Relaxed structures from a DFT study of Co on Al's site at the threading mixed (a+c) dislocation in AlN (P63mc)

They can include metastable forms and reference structures, such as a clean host or a free molecule. Learned potentials proposed many of the starting structures, and made any amorphous part.

The defect in the dipole's cell (Al335CoN336, charge -1, net moment 3 μB), relaxed in r2SCAN:
672
Lattice="18.421 -18.8895 1.8583 18.7425 18.8895 -2.6399 0 0 9.9566" pbc="T T T"
N 16.716 11.742 -1.468
N 22.894 11.658 -1.545
Al 27.49 7.234 -1.405
N 19.833 11.7 -1.424
Al 25.939 9.854 -1.267
N 21.557 14.378 -1.278
N 15.339 14.499 -1.327
Al 13.505 9.951 -1.15
N 18.476 14.423 -1.237
Al 24.435 7.21 -1.079
Al 26.069 4.58 -1.045
Al 15.113 7.209 -0.997
Al 22.874 9.874 -0.999
Al 24.46 12.521 -1.018
N 20.384 17.1 -0.971
N 17.3 17.157 -0.959
Al 18.259 7.218 -0.883
Al 21.367 7.204 -0.91
Al 16.656 9.925 -0.939
Al 19.785 9.898 -0.89
Al 15.148 12.661 -0.923
Al 27.884 2.028 -0.778
Al 16.835 4.518 -0.797
Al 19.958 4.52 -0.769
Al 23.037 4.521 -0.843
Al 18.299 12.604 -0.79
Al 21.403 12.572 -0.82
Al 31.39 1.267 -0.689
Al 24.844 1.849 -0.68
Al 29.585 -0.495 -0.55
Al 34.484 0.99 -0.643
Al 18.682 1.82 -0.578
Al 21.769 1.819 -0.605
Al 16.949 15.332 -0.588
Al 20.064 15.285 -0.571
Al 23.595 -0.882 -0.391
Al 26.671 -0.81 -0.406
N 31.876 4.681 -0.292
Al 18.89 18.008 -0.271
Al 9.438 0.454 -0.072
Al 33.415 3.709 -0.091
N 7.094 4.413 -0.014
N 30.52 -4.242 0.107
Al 28.722 -3.477 0.072
Al 6.547 0.776 0.055
Al 3.488 0.866 0.063
Al 27.206 -6.241 0.172
Al 13.181 -3.683 0.239
N 28.993 4.633 0.338
N 8.837 7.097 0.304
Al 5.428 3.537 0.389
Al 30.398 -6.11 0.543
N 10.377 4.269 0.485
N 27.444 7.247 0.475
N 10.408 9.909 0.454
N 8.719 -4.669 0.637
Al 8.62 3.436 0.604
N 25.9 9.88 0.618
Al 11.77 -6.376 0.715
Al 30.563 3.845 0.743
Al 7.197 6.209 0.702
N 11.968 7.116 0.656
N 7.173 -7.277 0.794
N 26.055 4.56 0.835
N 24.415 7.212 0.807
N 13.525 9.941 0.767
N 32.637 -1.571 0.909
Al 29.024 6.391 0.894
N 15.129 7.193 0.916
N 22.851 9.889 0.893
N 24.413 12.559 0.87
Al 10.258 -9.023 0.982
Al 10.274 -3.88 1.006
Al 32.192 -3.43 1.044
N 13.679 4.411 0.967
N 23.044 4.509 1.049
Al 10.366 6.128 1.046
N 18.27 7.211 1.021
N 21.366 7.203 0.986
Al 27.474 9.003 1.045
N 16.666 9.928 0.969
N 19.78 9.907 1.01
N 15.156 12.673 0.986
N 27.928 1.953 1.106
N 16.855 4.496 1.111
N 19.974 4.507 1.131
N 18.286 12.622 1.113
N 21.373 12.598 1.076
Al 8.745 -6.418 1.207
N 5.82 -4.577 1.169
N 31.4 1.418 1.207
N 24.865 1.826 1.219
Al 11.94 8.979 1.198
N 29.555 -0.537 1.326
N 34.488 1.038 1.263
N 12.5 1.611 1.331
N 15.606 1.763 1.316
N 18.701 1.802 1.324
N 21.788 1.803 1.296
Al 25.984 6.345 1.31
N 20.016 15.32 1.329
N 16.908 15.359 1.317
Al 27.627 3.743 1.391
Al 13.557 6.262 1.421
Al 24.409 8.985 1.373
Al 13.514 11.787 1.366
N 7.791 -1.971 1.5
N 20.524 -0.907 1.53
N 23.604 -0.899 1.509
N 26.663 -0.835 1.487
Al 12.16 3.442 1.543
Al 22.928 6.307 1.545
Al 15.075 9.028 1.463
Al 22.908 11.653 1.543
N 4.721 -1.837 1.607
N 11.317 -1.333 1.635
N 14.352 -0.996 1.638
N 17.439 -0.918 1.57
Al 34.248 -0.803 1.61
Al 24.616 3.632 1.638
Al 16.714 6.318 1.6
Al 19.838 6.314 1.636
Al 18.219 9.018 1.586
Al 21.33 8.992 1.556
Al 16.685 11.735 1.605
N 18.846 18.05 1.627
N 22.321 -14.389 1.712
N 19.206 -14.337 1.728
Al 7.381 -3.752 1.731
N 22.342 -3.618 1.729
Al 31.316 -0.518 1.737
Al 15.322 3.585 1.719
Al 19.824 11.691 1.655
Al 15.235 14.471 1.697
N 19.244 -3.614 1.755
N 25.468 -3.593 1.778
N 9.412 0.484 1.792
Al 18.451 3.615 1.776
Al 21.55 3.612 1.751
N 33.39 3.789 1.78
Al 18.433 14.396 1.831
Al 21.536 14.357 1.805
Al 18.831 -17.98 1.946
N 16.155 -14.266 1.887
N 20.933 -11.686 1.874
N 24.08 -11.737 1.932
N 22.55 -9.02 1.935
N 20.94 -6.317 1.876
N 24.065 -6.323 1.91
N 16.176 -3.634 1.868
N 6.555 0.815 1.945
Al 23.373 0.916 1.932
Al 26.467 0.991 1.865
Al 29.554 1.346 1.892
N 17.838 -11.643 1.976
N 19.432 -8.99 1.961
N 17.845 -6.307 1.965
Al 4.389 -3.646 1.983
N 28.645 -3.477 1.978
Al 14.127 0.835 2.012
N 3.506 0.895 1.962
Al 17.198 0.899 1.992
Al 20.283 0.907 1.973
Al 33.026 2.008 2.025
N 16.346 -8.978 2.136
N 25.695 -9.03 2.054
N 27.216 -6.269 2.08
N 13.155 -3.759 2.106
Al 17.266 17.118 2.111
Al 20.351 17.072 2.103
Al 20.729 -15.298 2.215
N 14.781 -6.341 2.19
Al 19.021 -1.802 2.209
Al 22.105 -1.801 2.178
Al 25.197 -1.767 2.18
Al 28.286 -1.641 2.167
Al 11.172 0.523 2.179
Al 17.662 -15.258 2.296
N 14.772 -11.605 2.253
Al 15.949 -1.823 2.286
Al 9.481 -1.481 2.333
Al 6.337 -1.02 2.28
Al 3.233 -0.927 2.337
N 5.45 3.57 2.296
Al 22.475 -12.617 2.426
Al 20.818 -4.506 2.376
Al 23.936 -4.497 2.39
Al 12.899 -1.969 2.399
Al 19.375 -12.581 2.453
Al 20.986 -9.902 2.513
N 13.271 -8.973 2.455
Al 19.409 -7.198 2.527
Al 22.511 -7.21 2.493
N 30.41 -6.164 2.46
Al 17.744 -4.505 2.456
Al 27.106 -4.416 2.517
N 8.63 3.434 2.492
N 30.424 3.727 2.516
Al 16.321 -12.535 2.646
Al 17.904 -9.878 2.622
Al 24.109 -9.928 2.556
Al 25.653 -7.194 2.594
N 11.719 -6.345 2.593
Al 8.187 1.594 2.65
N 7.223 6.223 2.611
N 11.729 -11.598 2.675
Al 27.25 -9.944 2.749
Al 16.349 -7.202 2.697
Al 14.722 -4.551 2.658
Al 5.104 1.741 2.657
Al 2.019 1.799 2.66
N 10.148 -3.665 2.776
Al 31.965 4.616 2.82
N 28.96 6.365 2.775
Al 14.844 -9.855 2.886
N 10.208 -8.997 2.863
Al 28.804 -7.121 2.854
N 27.426 8.981 2.929
Al 13.299 -12.486 3.047
Al 13.3 -7.21 3.016
Al 30.414 -4.31 3.026
N 32.16 -3.429 2.958
Al 7.097 4.376 3.049
N 10.42 6.125 2.968
N 8.691 -6.364 3.086
Al 11.707 -4.557 3.109
N 11.974 8.962 3.115
N 25.93 6.316 3.197
Al 11.791 -9.857 3.272
N 27.526 3.678 3.256
N 13.586 6.244 3.331
N 24.371 8.97 3.262
N 13.549 11.796 3.276
N 12.144 3.449 3.436
N 22.888 6.284 3.439
Al 8.808 7.091 3.365
N 15.096 9.023 3.373
N 22.893 11.659 3.433
Al 10.265 -7.251 3.456
N 34.209 -0.77 3.502
N 24.55 3.596 3.53
Al 29.098 4.617 3.456
N 16.711 6.302 3.505
N 19.815 6.297 3.536
N 18.219 9.017 3.489
N 21.313 8.986 3.452
Al 10.378 9.917 3.521
N 16.704 11.754 3.513
N 7.283 -3.668 3.597
N 31.291 -0.523 3.608
N 15.301 3.562 3.626
Al 10.425 4.303 3.571
Al 27.49 7.234 3.574
N 19.829 11.702 3.555
N 15.289 14.531 3.632
N 18.417 3.589 3.68
N 21.501 3.582 3.65
Al 11.951 7.135 3.717
Al 25.938 9.854 3.711
N 18.466 14.425 3.736
N 21.554 14.379 3.7
N 18.846 -17.948 3.848
Al 8.836 -4.628 3.754
N 23.32 0.88 3.833
N 26.416 0.956 3.767
N 29.516 1.315 3.779
Al 13.499 9.959 3.832
Al 7.22 -7.261 3.892
N 4.323 -3.601 3.875
N 14.1 0.8 3.908
N 17.161 0.865 3.892
N 20.237 0.873 3.874
N 33.016 2.052 3.904
Al 26.068 4.58 3.932
Al 24.434 7.21 3.899
Al 32.604 -1.685 3.967
Al 13.657 4.458 4.028
Al 15.111 7.212 3.981
Al 16.65 9.932 4.039
Al 22.873 9.874 3.979
Al 24.46 12.521 3.96
N 20.38 17.1 4.005
N 17.293 17.163 4.016
N 20.746 -15.271 4.117
N 18.976 -1.835 4.108
N 22.06 -1.833 4.079
N 25.153 -1.802 4.081
N 28.236 -1.678 4.059
N 11.153 0.553 4.054
Al 23.036 4.522 4.135
Al 18.258 7.22 4.095
Al 21.366 7.205 4.068
Al 19.783 9.9 4.088
Al 15.127 12.677 4.052
N 17.668 -15.226 4.191
N 15.906 -1.863 4.182
N 9.425 -1.38 4.236
N 6.28 -0.967 4.183
N 3.18 -0.881 4.237
Al 27.882 2.027 4.197
Al 16.835 4.519 4.182
Al 19.957 4.521 4.209
Al 18.295 12.607 4.189
Al 21.402 12.572 4.158
N 19.374 -12.561 4.35
N 22.485 -12.596 4.328
Al 5.831 -4.599 4.266
N 17.698 -4.533 4.35
N 20.781 -4.529 4.275
N 23.903 -4.522 4.296
N 12.879 -2.023 4.278
Al 34.47 0.975 4.327
Al 31.384 1.251 4.282
Al 24.841 1.851 4.298
N 20.978 -9.895 4.413
N 19.381 -7.208 4.423
N 22.495 -7.22 4.397
N 27.066 -4.459 4.421
Al 29.564 -0.501 4.436
Al 12.502 1.679 4.401
Al 15.59 1.795 4.39
Al 18.681 1.821 4.4
Al 21.767 1.82 4.373
Al 16.953 15.34 4.391
Al 20.063 15.286 4.405
N 16.305 -12.51 4.532
N 17.882 -9.87 4.515
N 24.114 -9.927 4.463
N 25.649 -7.214 4.506
N 14.659 -4.587 4.542
N 8.136 1.654 4.541
Al 17.358 -17.039 4.574
N 16.305 -7.214 4.586
Al 7.737 -2.045 4.598
Al 17.424 -0.893 4.648
Al 20.505 -0.89 4.608
Al 23.586 -0.88 4.589
Al 26.651 -0.803 4.572
N 1.976 1.842 4.56
N 5.063 1.787 4.556
N 27.271 -9.962 4.665
Al 4.687 -1.869 4.684
Al 11.287 -1.213 4.729
Al 14.339 -0.952 4.714
N 31.877 4.677 4.686
Al 18.891 18.011 4.707
Al 19.243 -14.373 4.811
Al 22.342 -14.418 4.786
N 14.806 -9.858 4.771
N 28.814 -7.155 4.767
Al 19.233 -3.596 4.834
Al 22.323 -3.601 4.804
N 13.258 -12.492 4.924
N 13.243 -7.236 4.9
N 30.278 -4.331 4.888
Al 25.442 -3.57 4.856
Al 9.437 0.454 4.907
Al 33.414 3.701 4.885
Al 16.212 -14.31 4.98
Al 20.948 -11.699 4.952
Al 24.076 -11.747 5
Al 19.445 -8.989 5.043
Al 22.547 -9.016 5.009
Al 17.852 -6.294 5.048
Al 20.935 -6.304 4.954
Al 24.049 -6.305 4.982
N 11.623 -4.636 4.978
Al 16.176 -3.607 4.953
Al 28.598 -3.47 5.039
Al 6.545 0.776 5.033
Al 3.485 0.865 5.041
N 7.093 4.413 4.965
Al 17.873 -11.659 5.062
Al 25.677 -9.025 5.122
Al 27.188 -6.244 5.148
N 11.744 -9.877 5.154
Al 16.375 -8.977 5.225
Al 13.181 -3.683 5.218
Al 14.829 -11.627 5.347
N 10.207 -7.28 5.336
Al 14.803 -6.321 5.284
N 28.997 4.631 5.317
N 8.836 7.096 5.283
Al 5.428 3.536 5.367
N 10.403 9.907 5.438
Al 13.315 -8.986 5.549
Al 30.339 -6.117 5.525
N 10.377 4.269 5.463
N 27.445 7.246 5.454
N 8.719 -4.669 5.616
Al 8.619 3.436 5.582
N 11.968 7.116 5.635
N 25.901 9.879 5.596
Al 11.77 -6.376 5.693
Al 30.567 3.834 5.721
Al 7.196 6.209 5.681
N 13.532 9.941 5.747
Al 11.79 -11.627 5.774
N 7.173 -7.277 5.773
N 26.054 4.562 5.813
N 24.415 7.212 5.786
N 24.414 12.559 5.848
N 32.624 -1.558 5.882
N 13.679 4.411 5.945
Al 29.026 6.389 5.872
N 15.13 7.192 5.894
N 16.667 9.929 5.946
N 22.852 9.889 5.871
Al 10.258 -9.023 5.96
Al 10.274 -3.88 5.984
N 23.043 4.51 6.027
Al 10.366 6.129 6.024
N 18.27 7.211 5.998
N 21.366 7.202 5.964
Al 27.475 9.002 6.023
N 19.781 9.906 5.987
N 15.165 12.692 5.962
N 5.819 -4.576 6.147
N 27.925 1.958 6.081
N 16.855 4.496 6.09
N 19.974 4.507 6.109
N 18.292 12.624 6.092
N 21.376 12.597 6.054
Al 8.745 -6.418 6.185
Al 32.292 -3.362 6.235
N 34.483 1.046 6.234
N 31.396 1.431 6.179
N 24.861 1.83 6.196
Al 11.942 8.983 6.174
N 29.546 -0.52 6.31
N 12.5 1.611 6.31
N 15.606 1.763 6.294
N 18.701 1.802 6.302
N 21.787 1.804 6.274
Al 25.985 6.346 6.288
Al 13.512 11.8 6.334
N 20.031 15.321 6.306
N 16.956 15.368 6.294
Al 27.627 3.746 6.367
Al 13.558 6.263 6.399
Al 15.077 9.028 6.441
Al 24.409 8.985 6.352
N 17.316 -16.997 6.471
N 7.79 -1.971 6.478
N 17.438 -0.918 6.549
N 20.522 -0.907 6.509
N 23.599 -0.898 6.488
N 26.648 -0.819 6.464
Al 12.16 3.442 6.521
Al 22.928 6.307 6.523
Al 21.331 8.991 6.534
Al 22.91 11.652 6.522
N 4.719 -1.837 6.584
N 11.317 -1.333 6.613
N 14.351 -0.996 6.616
Al 34.253 -0.789 6.59
Al 24.615 3.635 6.617
Al 16.714 6.318 6.578
Al 19.838 6.314 6.614
Al 18.219 9.018 6.563
Al 16.688 11.735 6.578
Al 19.827 11.689 6.633
N 18.861 18.055 6.605
N 22.32 -14.389 6.691
N 19.204 -14.34 6.707
Al 7.381 -3.752 6.709
N 19.242 -3.614 6.734
N 22.335 -3.619 6.708
Al 31.305 -0.501 6.72
Al 15.322 3.585 6.698
Al 21.549 3.612 6.73
Al 15.314 14.474 6.728
N 16.175 -3.634 6.846
N 25.447 -3.593 6.761
N 9.411 0.484 6.77
Al 26.464 1 6.845
Al 18.451 3.615 6.755
N 33.39 3.792 6.757
Al 18.459 14.396 6.815
Al 21.545 14.356 6.783
Al 18.825 -17.983 6.924
N 16.153 -14.269 6.865
N 20.932 -11.687 6.853
N 24.079 -11.737 6.91
N 19.431 -8.991 6.94
N 22.549 -9.021 6.913
N 17.844 -6.308 6.943
N 20.939 -6.318 6.855
N 24.061 -6.323 6.888
N 28.539 -3.425 6.887
N 6.555 0.815 6.923
N 3.505 0.895 6.94
Al 23.372 0.917 6.91
Al 29.551 1.361 6.873
N 17.837 -11.644 6.954
N 25.694 -9.029 7.033
Al 4.388 -3.646 6.961
Al 14.127 0.835 6.991
Al 17.198 0.899 6.97
Al 20.283 0.907 6.952
Al 33.025 2.012 7.007
N 16.346 -8.978 7.114
N 27.211 -6.262 7.06
N 13.155 -3.759 7.085
Al 28.272 -1.629 7.14
Al 17.286 17.125 7.093
Al 20.36 17.072 7.082
Al 20.727 -15.299 7.193
N 14.772 -11.607 7.232
N 14.781 -6.341 7.169
Al 19.019 -1.802 7.187
Al 22.103 -1.801 7.157
Al 25.195 -1.765 7.158
Al 11.172 0.523 7.157
Al 17.659 -15.262 7.273
Al 15.948 -1.823 7.264
Al 9.481 -1.481 7.312
Al 6.336 -1.02 7.258
Al 3.232 -0.926 7.315
N 5.45 3.571 7.275
Al 19.374 -12.582 7.431
Al 22.474 -12.617 7.404
N 13.271 -8.974 7.433
N 30.408 -6.209 7.423
Al 17.743 -4.505 7.435
Al 20.815 -4.507 7.355
Al 23.93 -4.498 7.371
Al 12.898 -1.969 7.377
Al 20.986 -9.902 7.492
Al 24.108 -9.928 7.534
Al 19.409 -7.199 7.505
Al 22.51 -7.211 7.471
Al 27.108 -4.404 7.5
N 8.63 3.435 7.47
N 30.424 3.727 7.496
Al 16.32 -12.538 7.624
Al 17.904 -9.879 7.601
Al 25.654 -7.191 7.57
N 11.719 -6.345 7.572
Al 14.721 -4.551 7.636
Al 8.186 1.594 7.628
Al 5.104 1.741 7.635
Al 2.018 1.8 7.638
N 7.224 6.225 7.59
N 11.73 -11.599 7.653
Al 27.249 -9.944 7.729
Al 16.348 -7.202 7.675
N 10.209 -8.998 7.841
Al 28.81 -7.113 7.833
N 10.149 -3.665 7.754
Al 31.963 4.617 7.798
N 28.961 6.365 7.753
Al 14.844 -9.856 7.864
N 10.421 6.126 7.946
N 27.426 8.981 7.907
Al 13.299 -12.49 8.025
Al 13.3 -7.211 7.995
Co 30.422 -4.238 7.995
Al 7.097 4.377 8.027
N 8.691 -6.365 8.064
Al 11.707 -4.557 8.087
N 32.333 -3.319 8.079
N 11.978 8.962 8.092
N 27.526 3.677 8.233
N 25.93 6.316 8.175
N 24.372 8.969 8.241
Al 11.792 -9.858 8.25
N 13.586 6.243 8.309
Al 8.81 7.094 8.344
N 13.569 11.785 8.256
Al 10.266 -7.252 8.434
N 12.144 3.449 8.414
Al 29.097 4.617 8.433
N 22.889 6.283 8.418
N 15.101 9.017 8.352
N 21.314 8.985 8.43
N 34.249 -0.736 8.48
N 24.551 3.595 8.509
Al 10.425 4.303 8.549
N 16.713 6.3 8.483
N 19.816 6.296 8.514
N 18.223 9.012 8.467
Al 10.388 9.925 8.496
N 7.285 -3.668 8.575
N 31.314 -0.497 8.585
N 15.301 3.562 8.605
N 21.503 3.581 8.629
Al 8.838 -4.628 8.732
N 26.422 0.954 8.749
N 18.418 3.589 8.659
Al 11.951 7.135 8.694
N 18.844 -17.946 8.826
N 23.323 0.88 8.812
N 29.521 1.324 8.762
Al 7.221 -7.261 8.87
N 4.329 -3.601 8.852
N 14.101 0.8 8.886
N 17.162 0.865 8.87
N 20.239 0.873 8.853
N 33.024 2.062 8.887
N 28.266 -1.683 9.045
Al 32.656 -1.624 8.967
N 11.154 0.553 9.032
Al 13.656 4.457 9.006
N 20.745 -15.271 9.095
N 18.978 -1.835 9.087
N 22.066 -1.833 9.059
N 25.167 -1.801 9.062
N 17.667 -15.224 9.168
Al 5.834 -4.6 9.244
N 15.907 -1.863 9.16
N 9.426 -1.38 9.214
N 6.282 -0.967 9.161
N 3.186 -0.88 9.215
N 19.374 -12.56 9.328
N 22.486 -12.595 9.307
N 17.7 -4.533 9.328
N 20.787 -4.529 9.255
N 23.924 -4.52 9.279
N 12.88 -2.023 9.256
N 20.979 -9.894 9.392
N 24.117 -9.924 9.442
N 19.383 -7.207 9.401
N 22.5 -7.218 9.375
N 27.139 -4.445 9.425
Al 12.502 1.679 9.379
Al 15.591 1.795 9.369
N 16.305 -12.509 9.51
N 17.882 -9.87 9.493
N 25.661 -7.207 9.485
N 14.66 -4.586 9.521
N 8.137 1.655 9.519
N 1.98 1.844 9.538
N 5.065 1.787 9.535
Al 17.357 -17.036 9.551
N 27.276 -9.955 9.646
N 16.305 -7.214 9.564
Al 7.739 -2.045 9.577
Al 17.426 -0.894 9.626
Al 20.509 -0.89 9.586
N 14.806 -9.858 9.75
Al 4.691 -1.87 9.662
Al 11.288 -1.213 9.708
Al 14.34 -0.952 9.692
Al 19.242 -14.372 9.789
Al 22.342 -14.417 9.764
N 28.846 -7.128 9.757
Al 19.236 -3.596 9.812
Al 22.333 -3.601 9.782
Al 25.475 -3.567 9.831
N 13.257 -12.492 9.903
Al 20.948 -11.698 9.931
N 13.243 -7.236 9.879
Al 20.938 -6.303 9.932
Al 16.177 -3.607 9.931
Al 16.212 -14.308 9.958
Al 17.873 -11.658 10.041
Al 24.077 -11.745 9.979
Al 19.445 -8.988 10.021
Al 22.548 -9.015 9.988
Al 17.853 -6.294 10.027
Al 24.057 -6.304 9.961
N 11.623 -4.635 9.956
N 11.744 -9.876 10.132
Al 25.681 -9.021 10.101
Al 16.375 -8.976 10.203
Al 14.829 -11.627 10.325
N 10.208 -7.28 10.314
Al 14.804 -6.321 10.263
Al 13.315 -8.986 10.528
Al 11.79 -11.626 10.752
N 17.325 -16.989 11.45
